DFT results

[r2SCAN] AlB2-type titanium diboride in P6/mmm, No. 191, Nb incorporated on the Ti sublattice (NbTi), 4.17% Nb: density of states within about 0.4 eV of the Fermi level = 0.153 states/eV per atom